First-principles data

La4Ir8Si7Ge [I-42m] | PET-MAD-S 1.6 (machine-learned potential) | ΔH_f -1.08 eV per atom
TaNbWSi6 [Fmm2] | DFT-HSE06 (remark: doubtful: it includes the strain energy of another functional's geometry) | ΔH_f -0.44 eV per atom
ordered Hg2NI0.75Cl0.25 [#164] | PET-OMat-S (machine-learned potential) | ΔH_f 0.19 eV per atom
K2Cd3SnP4 (potassium cadmium tin phosphide) [#8] | DFT-HSE06 (remark: doubtful: it includes the strain energy of another functional's geometry) | ΔH_f -0.33 eV per atom
CaCu2As2 (calcium copper arsenide) [#129] | r2SCAN-L (remark: doubtful: it includes the strain energy of another functional's geometry) | ΔH_f -0.52 eV per atom
MoInO4 [Cmmm] | rVV10 (remark: doubtful: it includes the strain energy of another functional's geometry) | ΔH_f -1.92 eV per atom
WMoC [P-3m1] | DFT-PBEsol | ΔH_f -0.09 eV per atom
intermetallic Co7Pd4Ni3 [#156] | DFT-HSE06 | ΔH_f -0.13 eV per atom
Li2SiSe2S [#36] | PET-OMat-S+D3(BJ) (machine-learned potential) | ΔH_f -0.97 eV per atom
Tl3PO4 [P63] | DFT (LDA) (remark: doubtful: it includes the strain energy of another functional's geometry) | ΔH_f -1.66 eV per atom
intermetallic Mn4Al3Zn [#139] | DFT-HSE06 (remark: doubtful) | ΔH_f -0.11 eV per atom
Ca2MgAsBi [Cmc21] | PET-OMAD-S+D3(BJ) (machine-learned potential) | ΔH_f -0.94 eV per atom